First-principles data

* Ca5Hg3 (I4/mcm), r2SCAN structure: r2SCAN product ρλ of resistivity and mean free path (constant mean free path, along a) 24.6 ×10⁻¹⁶ Ω m², product ρλ of resistivity and mean free path (constant mean free path, along c) 18.3 ×10⁻¹⁶ Ω m², product ρλ of resistivity and mean free path (constant mean free path, from the conductivity's mean over directions) 22.1 ×10⁻¹⁶ Ω m²
* amorphous InGaZnO4 (cooled at 270 K/ps), O atom (bonded to 1 In, 1 Ga and 1 Zn at 1.81 to 2.14 Å), defect-free, quenched sample 6: r2SCAN (remark: such values missed their lab check; a learned potential made the glass) quadrupole coupling C_Q of ¹⁷O -4.02 MHz, field-gradient asymmetry η 0.81
* solid C22H49N3Si3 (SMILES C[Si](C)(C)N(C(=NC1CCCCC1)N([Si](C)(C)C)[Si](C)(C)C)C1CCCCC1), molecular crystal, space group P-1, 2 formula units per primitive cell: r2SCAN-D4//rev-vdW-DF2 (remark: the same calculation in rev-vdW-DF2 missed its lab check on differences between like compounds; melting and decomposition are ignored) log10 of the vapor pressure in Pa (25 °C) -3.0, log10 of the vapor pressure in Pa (150 °C) 3.0, log10 of the vapor pressure in Pa (200 °C) 4.5, log10 of the vapor pressure in Pa (250 °C) 5.7, sublimation temperature at a vapor pressure of 1 Torr 398 K
* TiSi (Pnma), O atoms randomly occupying interstitial sites, defect-to-lattice-site ratio 3.1:100: PBEsol typical distance from O to the nearest O 4.08 Å, typical distance from O to the nearest Si 1.70 Å, typical distance from O to the nearest Ti 1.98 Å, typical distance from Si to the nearest Si 2.39 Å, typical distance from Si to the nearest Ti 2.55 Å, typical distance from Ti to the nearest Ti 3.18 Å
* thermal ALD cycle MoOCl4 → purge → Si2Cl6 → purge → H2 → purge for Mo3Si on the Si-terminated (110) surface of Mo3Si, doses: 10 Pa for 2 s then 100 Pa for 10 s then 100 Pa for 10 s, with 5 s purges: a mean-field microkinetic model on r2SCAN+rVV10//rev-vdW-DF2 (worse than guessing on published processes) (remark: this model missed its lab check; some by-products' volatility is assumed; saturation is unsure, as dense layers rebuild the surface; no growth of Mo3Si, with solid SiO2 favoured; that may be false, as this functional puts deposition too far uphill; not yet steady) net Mo growth per cycle (100 °C) 0.00 atoms/nm², net Si growth per cycle (100 °C) -0.029 atoms/nm²
* dissociation step *CCCH(O)O → *HCOO + *C2 on the (321) facet of Mo: r2SCAN+rVV10//rev-vdW-DF2 (remark: the same calculation in rev-vdW-DF2 missed its lab check) activation barrier from the adsorbed reactant 0.36 eV
* amorphous mixed oxide of indium, gallium and zinc in the atomic proportions 5:1:6, O atom (bonded to 1 In, 1 Ga and 2 Zn; 3.15 Å from the defect) at an O vacancy (charge +2; the missing O was bonded to 1 In, 1 Ga and 2 Zn; nearest metals In at 2.2 Å, Zn at 2.6 Å, Zn at 2.8 Å, Ga at 2.9 Å and Zn at 3.0 Å): HSE06 on r2SCAN geometries (remark: such values missed their lab check; a learned potential made the glass; the structure isn't a minimum in HSE06) quadrupole coupling C_Q of ¹⁷O 2.82 MHz
* AlNi (Pm-3m), unsupported 1.86-nm-thick nanosheet with (100) faces, made, 13 atomic layers, Al-terminated on both sides, T = 300 K, transport along [010]: RPBE on rescaled r2SCAN geometries (remark: not checked against measurements) ballistic conductance per width 24.1 G₀/nm, ballistic conductance per cross-sectional area 0.984 ×10¹⁵ S/m², ratio to the bulk's ballistic conductance per area 1.02, ratio to the bulk's conductivity (at the same constant relaxation time) 0.964
* O-deficient site (V_O) with added N close to the a-Al2O3/a-In3GaZn2O8 interface, 0.4 Å into the a-Al2O3 from interface 2: TASK (remark: one site in one model; includes a wider rearrangement of the stack; the same calculation in HSE06 missed its lab check) transition level above valence band of amorphous In3GaZn2O8 (+4/+2) 0.60 eV, transition level above valence band of amorphous In3GaZn2O8 (+2/-1) 0.83 eV
* oxygen vacancy in amorphous indium–zinc oxide (In:Zn atomic ratio 2:1), 168-atom model no. 8: r2SCAN + transition-state theory (remark: a learned potential made the glass; not checked against measurements; corrected for the glass's own relaxation) activation energy of the defect's diffusivity (charge +2, 100 to 400 °C) 1.78 eV, log10 of the diffusivity's Arrhenius prefactor in cm²/s (charge +2, 100 to 400 °C) 1.2
* α-cristobalite SiO2(101) slab bearing 4.9 single silanols (≡Si-OH) per square nanometer of surface, band of the antisymmetric Si-H stretch of SiH2 bonded to I and O (one mode per cell) at the reacting site after the step O-H* + SiH2I2 → O-SiH2I* + HI, simulation cell of 1.6 nm²: rev-vdW-DF2 (remark: not checked against measurements; the product may have lower forms) infrared intensity (per cell, field normal to the surface) 10 km/mol
* gaseous c-C4F8O, name: octafluorotetrahydrofuran: r2SCAN-D4//ωB97X-D3(BJ) (remark: this method's mean absolute error is over its lab check's limit) vertical ionization energy 11.84 eV
* CsCl-type RhY: PBEsol lattice constant a 3.383 Å; vs measured: a = 3.409 Å
* metathesis reaction HfF4 + BH3 → HfHF3 + BH2F in the gas phase: collision-limit rate theory on r2SCAN-D4//ωB97X-D3(BJ) (remark: not checked against measurements; no saddle was found, and the real rate may be far lower) log10 of an upper bound on the rate constant in cm³ molecule⁻¹ s⁻¹ (100 °C, high-pressure limit) -17.8, log10 of an upper bound on the rate constant in cm³ molecule⁻¹ s⁻¹ (200 °C, high-pressure limit) -15.7, log10 of an upper bound on the rate constant in cm³ molecule⁻¹ s⁻¹ (300 °C, high-pressure limit) -14.4, log10 of an upper bound on the rate constant in cm³ molecule⁻¹ s⁻¹ (400 °C, high-pressure limit) -13.4
* C2H6 adsorbed on the clean, buckled-dimer Si(100)-p(2×2) surface, adsorbed without dissociation, 0.85/nm²: r2SCAN+rVV10 shortest nonbonded distance from adsorbate H to surface Si 2.68 Å, largest change in C-H bond length on adsorption 0.007 Å, largest change in C-C bond length on adsorption -0.001 Å
* the gas-phase ion-pair formation e⁻ + GaMe2(GeH3) → GaMe(GeH3)⁺ + CH3⁻ + e⁻: B2GP-PLYP-D3(BJ)//ωB97X-D3(BJ) (remark: not checked against measurements) thermochemical threshold energy at 0 K 9.12 eV
* amorphous Ga-Zn-O with Ga:Zn = 2:1, O atom (bonded to 2 Ga and 1 Zn; 3.92 Å from the defect) at an O vacancy (charge 0; the missing O was bonded to 3 Ga; nearest metals Ga at 1.4 Å, Ga at 1.6 Å, Ga at 2.3 Å, Ga at 3.4 Å and Zn at 3.4 Å): HSE06 on r2SCAN geometries (remark: such values missed their lab check; a learned potential made the glass) quadrupole coupling C_Q of ¹⁷O 6.33 MHz
* the Σ3 (552)/(112)[1-10] asymmetric tilt grain boundary in bcc W: PBEsol (remark: not checked against measurements) work of separation 5.40 J/m²
* Si at the coincidence-site interface joining Mo(001) to TiN(001), on the highest-compression Mo site, 1 solute per 0.79 nm², 8:9 surface-cell ratio, 45° in-plane rotation, TiN under -0.7% and -0.7% strain: r2SCAN (remark: not checked against measurements; an idealized interface, with no sites tried inside the TiN) segregation energy from a substitutional site in bulk Mo (negative if bound) -0.43 eV
* amorphous In-Ga-Zn oxide (In:Ga:Zn = 2:2:1), O atom (bonded to 3 In at 2.07 to 2.10 Å), defect-free, quenched sample 4: r2SCAN (remark: such values missed their lab check; a learned potential made the glass) quadrupole coupling C_Q of ¹⁷O 3.46 MHz, field-gradient asymmetry η 0.18
* gaseous Ge(hmds)⁻, triplet, anion of: (bis(trimethylsilyl)amido)germanium: ωB97X-D3(BJ) zero-point energy 6.223 eV
* In2O3 in the amorphous state, O atom (bonded to 4 In at 2.16 to 2.25 Å), defect-free, melt-quenched sample 3: LAK on r2SCAN geometries (remark: such values missed their lab check; a learned potential made the glass) quadrupole coupling C_Q of ¹⁷O -2.40 MHz
* reaction Rh(CH2CHCCH2)(Cp)* → Rh(Cp)* + CH2CHCCH2* on Rh(211): harmonic transition-state theory on RPBE//rev-vdW-DF2 log10 of the forward rate constant in s⁻¹ (200 °C) 12.2, log10 of the forward rate constant in s⁻¹ (300 °C) 12.3, log10 of the forward rate constant in s⁻¹ (400 °C) 12.4, log10 of the backward rate constant in s⁻¹ (300 °C, per site at unit coverages) 11.2
* bare InP(110), Cl atom (bonded to In of the surface) of the adsorbed product of the step MoO2Cl2 → MoO2Cl* + Cl*, coverage 0.68 per nm²: r2SCAN on r2SCAN+rVV10 geometries (remark: the product may have lower forms) Bader charge of Cl (ground state) -0.62 e, Bader charge of Cl (with the core hole, counting its charge) 0.06 e, adsorbate's gain of Bader electrons with the core hole (which overstates the charge transfer) 0.24
* NH2/NH-terminated amorphous Si3N4 (4.3 NH2/nm², 4.3 NH/nm²), MoO2Cl2 adsorbed on a full inhibitor layer of 1,2-ethanedithiol (bound by ethanedithiol + NH2* → C2H5S2* + NH3; 3.4 per nm²), 1.16 nm² surface unit cell, gas-phase pressure of 10 Pa: transition-state theory on r2SCAN+rVV10 (remark: not checked against measurements; one patch of a glass that a learned potential made; the reference layer relaxed to a lower form; the slab has a lower form; with estimated vibrations) log10 of the equilibrium fractional coverage by the intact molecule, ignoring reactions (400 °C) -8.9
* otherwise H-covered Si(001)-2×1, reaction SiH2Cl2(g) → SiH2Cl* + Cl* (dissociative adsorption; SiH2Cl goes to the C atom and Cl to the Si atom) at the two atoms of one dimer (bare Si and bare C), 2.36 nm² cell: transition-state theory on r2SCAN+rVV10 (remark: this method missed its lab check on barriers) log10 of the rate constant of crossing the barrier in s⁻¹ (from the adsorbed state, 800 °C) 11.6, log10 of the rate constant of crossing the barrier in s⁻¹ (from the adsorbed state, 1000 °C) 11.7
* MoO2Cl2 adsorbed on Si-terminated Mo5Si3(110): rev-vdW-DF2 (remark: this method missed its lab check on binding energies) harmonic free energy of adsorption at 10 Pa (200 °C) -1.15 eV, harmonic free energy of adsorption at 10 Pa (300 °C) -0.84 eV, harmonic free energy of adsorption at 10 Pa (400 °C) -0.54 eV
* post-reaction complex of the gas-phase protolysis NbF5 + HCl → NbClF4 + HF, calculated as a singlet: r2SCAN-D4//ωB97X-D3(BJ) (remark: not checked against measurements) enthalpy at 298 K relative to the separated reactants -1.9 kJ/mol
* O-loss channel forming Te(OH)⁻ in DEA to gaseous TeO(OH): PBE0-D3(BJ)//ωB97X-D3(BJ) (remark: not checked against measurements) thermochemical threshold energy at 0 K 2.02 eV
* CH3C(O)CC(CH2)O(a) → CH3C(O)CC(CH)O(a) + H(a) on the Ir(211) facet: non-spin-polarized r2SCAN+rVV10//rev-vdW-DF2 (remark: the same calculation in rev-vdW-DF2 missed its lab check; these minima needn't be the lowest) forward barrier from the local minimum just before the transition state 0.037 eV, reverse barrier from the local minimum just after the transition state 0.632 eV
* Nb4KO6 (P4/mmm), r²SCAN geometry: LAK product ρλ of resistivity and mean free path (constant mean free path, along a) 21.6 ×10⁻¹⁶ Ω m², product ρλ of resistivity and mean free path (constant mean free path, along c) 20.8 ×10⁻¹⁶ Ω m², product ρλ of resistivity and mean free path (constant mean free path, from the conductivity's mean over directions) 21.3 ×10⁻¹⁶ Ω m²
* gas-phase reaction cyclo[CH2CHCHCH2CHCHCHCH] → cyclo[CHCHCHCHCHCHCHCH] + H2: transition-state theory on ωB97M(2)//PBE0-D3(BJ) with Lindemann falloff (remark: the same calculation in ωB97M-V missed its lab check on main-group rates) log10 of the rate constant in s⁻¹ (300 °C, in 100 Pa of N2) -14.7